Calculated properties

r2SCAN predicts that tetragonal Ba2Ag2SeTeF2 (P4mm, tetragonal) has an average volume per atom of 23.8 Å^3/atom.